Calculated properties

1. short-circuited TiN(111)/Hf₀.₅Zr₀.₅O₂(001)/TiN(111) capacitor with a polar Pca2_1 film and Ti-terminated electrodes, 8 cation planes thick, ordered alloy, rock-salt TiN strained to fit the film, single domain, polarization counted from cubic fluorite, with Sn in place of all the outermost cations at its top interface, polarized toward the top interface: r2SCAN+rVV10 (remark: not checked against measurements; an interface reacted; the reference film became distorted at an interface) top-contact Schottky barrier for electrons minus that of the stoichiometric contact 1.37 eV